compound, system, theory, result
"Sc-alloyed GaN in the layered hexagonal phase (layers held flat, 16.7% Sc on cation sites, ordered in full columns along c)", "variable-cell relaxation to zero stress, Ga40Sc8N48 supercell", r2SCAN+rVV10, average effective coordination number of Ga 3.8; mean Ga bond length 1.972 Å; average effective coordination number of Sc 4.5; mean Sc bond length 2.115 Å; average effective coordination number of N 3.9; mean N bond length 1.992 Å
"ZrO2 in the antipolar Pbca structure, dual-substituted on the cation sublattice with 6.25% Ga and 6.25% Ta", "unstressed, disorder represented by a single Zr28Ga2Ta2O64 quasirandom cell", r2SCAN+rVV10, average effective coordination number of Ga 5.9; mean Ga bond length 2.056 Å; average effective coordination number of Zr 6.8; mean Zr bond length 2.146 Å; average effective coordination number of Ta 6.7; mean Ta bond length 2.047 Å
zb-Ga0.75Sc0.25N:B with B on 12.5% of cation sites, "unstressed, disorder represented by a single Ga30Sc12B6N48 quasirandom cell", r2SCAN+rVV10, average effective coordination number of Ga 4.0; mean Ga bond length 1.953 Å; average effective coordination number of Sc 3.9; mean Sc bond length 2.069 Å; average effective coordination number of B 3.2; mean B bond length 1.549 Å
wurtzite GaN, (0001) film at -3% biaxial strain, r2SCAN+rVV10, average effective coordination number of Ga 4.0; mean Ga bond length 1.915 Å; average effective coordination number of N 4.0; mean N bond length 1.915 Å
Li-Si co-doped wurtzite GaN with 12.5% Li and 25% Si on the cation sites, "unstressed, disorder represented by a single Ga30Si12Li6N48 quasirandom cell", r2SCAN+rVV10, average effective coordination number of Ga 3.8; mean Ga bond length 1.927 Å; average effective coordination number of Li 3.9; mean Li bond length 1.981 Å; average effective coordination number of Si 3.8; mean Si bond length 1.769 Å
layered hexagonal (held flat) GaN with Yb on 25% of the cation sites, "stress-free, one quasi-random Ga36Yb12N48 cell", r2SCAN+rVV10, average effective coordination number of Ga 3.7; mean Ga bond length 1.979 Å; average effective coordination number of Yb 4.7; mean Yb bond length 2.217 Å; average effective coordination number of N 3.7; mean N bond length 2.023 Å
Hf0.5Zr0.5O2 (polar orthorhombic Pca2₁) doped with Ga on 12.5% of the cation sublattice and charge-balanced by vacancies on 3.12% of O sites, "(111) film, in-plane biaxial strain 0%, a single quasi-random Hf14Zr14Ga4O62 configuration", r2SCAN+rVV10, average effective coordination number of Ga 5.1; mean Ga bond length 1.961 Å; average effective coordination number of Hf 6.4; mean Hf bond length 2.117 Å; average effective coordination number of Zr 6.4; mean Zr bond length 2.130 Å
"layered hexagonal GaN doped with 50 cat% Sc, held flat", "-1% biaxial strain relative to the wurtzite phase's (0001) plane, one Ga24Sc24N48 SQS cell", r2SCAN+rVV10, average effective coordination number of Ga 3.2; mean Ga bond length 1.880 Å; average effective coordination number of Sc 4.1; mean Sc bond length 2.054 Å; average effective coordination number of N 3.4; mean N bond length 1.954 Å
cubic zinc-blende GaN with 12.5% of the cations substituted by Ca and 12.5% by Zr, "unstressed, disorder represented by a single Ga36Ca6Zr6N48 quasirandom cell", r2SCAN+rVV10, average effective coordination number of Ga 3.9; mean Ga bond length 1.962 Å; average effective coordination number of Zr 4.0; mean Zr bond length 2.060 Å; average effective coordination number of Ca 4.0; mean Ca bond length 2.267 Å
Zn-Si co-doped wurtzite GaN with 8.33% Zn and 8.33% Si on the cation sites, "unstressed, disorder represented by a single Ga40Zn4Si4N48 quasirandom cell", r2SCAN+rVV10, average effective coordination number of Ga 3.9; mean Ga bond length 1.938 Å; average effective coordination number of Zn 4.0; mean Zn bond length 2.009 Å; average effective coordination number of Si 4.0; mean Si bond length 1.783 Å
Ca-Nb co-doped wurtzite GaN with 33.3% Ca and 16.7% Nb on the cation sites, "unstressed, disorder represented by a single Ga24Ca16Nb8N48 quasirandom cell", r2SCAN+rVV10, average effective coordination number of Ga 3.6; mean Ga bond length 1.953 Å; average effective coordination number of Nb 3.9; mean Nb bond length 1.958 Å; average effective coordination number of Ca 3.9; mean Ca bond length 2.299 Å
rs-GaN with 45.8 cation% Sc, "unstressed, disorder represented by a single Ga26Sc22N48 quasirandom cell", r2SCAN+rVV10, average effective coordination number of Ga 5.9; mean Ga bond length 2.148 Å; average effective coordination number of Sc 5.9; mean Sc bond length 2.200 Å; average effective coordination number of N 5.9; mean N bond length 2.170 Å
Zn/Ti co-doped rocksalt GaN with 4.17% Zn and 4.17% Ti on the cation sites, "unstressed, disorder represented by a single Ga44Zn2Ti2N48 quasirandom cell", r2SCAN+rVV10, average effective coordination number of Ga 6.0; mean Ga bond length 2.105 Å; average effective coordination number of Ti 5.8; mean Ti bond length 2.084 Å; average effective coordination number of Zn 6.0; mean Zn bond length 2.184 Å
wurtzite GaN with Sc on 12.5% of the cation sites, "stress-free, one quasi-random Ga42Sc6N48 cell", r2SCAN+rVV10, average effective coordination number of Ga 4.0; mean Ga bond length 1.950 Å; average effective coordination number of Sc 4.0; mean Sc bond length 2.064 Å; average effective coordination number of N 4.0; mean N bond length 1.961 Å
polar orthorhombic (Pca21) Hf0.5Zr0.5O2 with Ga on 12.5% of the cation sites and Ta on 12.5% of the cation sites, "unstressed, disorder represented by a single Hf12Zr12Ga4Ta4O64 quasirandom cell", r2SCAN+rVV10, average effective coordination number of Ga 5.4; mean Ga bond length 2.005 Å; average effective coordination number of Hf 6.5; mean Hf bond length 2.117 Å; average effective coordination number of Zr 6.4; mean Zr bond length 2.128 Å
wurtzite GaN with 50% Gd on the cation sublattice, "unstressed, disorder represented by a single Ga24Gd24N48 quasirandom cell", r2SCAN+rVV10, average effective coordination number of Ga 3.8; mean Ga bond length 1.971 Å; average effective coordination number of Gd 4.1; mean Gd bond length 2.296 Å; average effective coordination number of N 3.4; mean N bond length 2.073 Å
wurtzite GaN with 8.33% Gd on the cation sublattice, "(0001) film, in-plane biaxial strain -3%, a single quasi-random Ga44Gd4N48 configuration", r2SCAN+rVV10, average effective coordination number of Ga 4.0; mean Ga bond length 1.927 Å; average effective coordination number of Gd 4.0; mean Gd bond length 2.199 Å; average effective coordination number of N 3.8; mean N bond length 1.934 Å
"layered hexagonal GaN co-doped with 33.3 cat% Mg and 16.7 cat% Nb, held flat", "unstressed, disorder represented by a single Ga24Mg16Nb8N48 quasirandom cell", r2SCAN+rVV10, average effective coordination number of Ga 4.3; mean Ga bond length 2.006 Å; average effective coordination number of Nb 4.5; mean Nb bond length 2.009 Å; average effective coordination number of Mg 4.5; mean Mg bond length 2.106 Å
zb-GaN:In with In on 4.17% of cation sites, "unstressed, disorder represented by a single Ga46In2N48 quasirandom cell", r2SCAN+rVV10, average effective coordination number of Ga 4.0; mean Ga bond length 1.946 Å; average effective coordination number of In 4.0; mean In bond length 2.111 Å; average effective coordination number of N 4.0; mean N bond length 1.950 Å
polar orthorhombic (Pca21) ZrO2 with Ga on 12.5% of the cation sites and Ta on 12.5% of the cation sites, "unstressed, disorder represented by a single Zr24Ga4Ta4O64 quasirandom cell", r2SCAN+rVV10, average effective coordination number of Ga 5.2; mean Ga bond length 1.996 Å; average effective coordination number of Zr 6.4; mean Zr bond length 2.126 Å; average effective coordination number of Ta 6.2; mean Ta bond length 2.025 Å
wurtzite GaN with Zn on 4.17% of the cation sites and Ge on 4.17% of the cation sites, "stress-free, one quasi-random Ga44Zn2Ge2N48 cell", r2SCAN+rVV10, average effective coordination number of Ga 4.0; mean Ga bond length 1.943 Å; average effective coordination number of Zn 4.0; mean Zn bond length 2.016 Å; average effective coordination number of Ge 4.0; mean Ge bond length 1.878 Å
Be-Zr co-doped wurtzite GaN with 16.7% Be and 16.7% Zr on the cation sites, "unstressed, disorder represented by a single Ga32Be8Zr8N48 quasirandom cell", r2SCAN+rVV10, average effective coordination number of Ga 4.0; mean Ga bond length 1.949 Å; average effective coordination number of Be 3.8; mean Be bond length 1.814 Å; average effective coordination number of Zr 4.0; mean Zr bond length 2.064 Å
zb-GaN:Nd with Nd on 33.3% of cation sites, "unstressed, disorder represented by a single Ga32Nd16N48 quasirandom cell", r2SCAN+rVV10, average effective coordination number of Ga 3.9; mean Ga bond length 1.976 Å; average effective coordination number of Nd 4.0; mean Nd bond length 2.321 Å; average effective coordination number of N 3.3; mean N bond length 2.020 Å
rs-Ga0.75Sc0.25N with 4.17 cation% Gd, "unstressed, disorder represented by a single Ga34Sc12Gd2N48 quasirandom cell", r2SCAN+rVV10, average effective coordination number of Ga 5.9; mean Ga bond length 2.136 Å; average effective coordination number of Sc 5.9; mean Sc bond length 2.199 Å; average effective coordination number of Gd 5.9; mean Gd bond length 2.296 Å